| crystal | system | theory | remark | quadrupole coupling C_Q of ¹⁷O [MHz] |
|---|---|---|---|---|
| a-GaZnO (Ga:Zn = 1:1) | O atom (bonded to 2 Ga and 1 Zn at 1.85 to 1.92 Å), no defects, quench #4 | HSE06 on r2SCAN geometries | such values missed their lab check; a learned potential made the glass | 6.11 |